At the rev-vdW-DF2 level, Mo(HN(CH3)2)(N(CH3)2)2(NH) adsorbed on Mo/N-terminated β-Mo2N(001) shows a shortest adsorbate-to-substrate Mo–N bond distance of 2.03 Å, a minimum Mo(ads)-Mo(surf) bond distance of 2.58 Å, a shortest adsorbate-to-substrate N–Mo bond distance of 2.14 Å, a longest Mo-N bond length in the adsorbate of 2.37 Å and a longest C-N bond length in the adsorbate of 1.48 Å.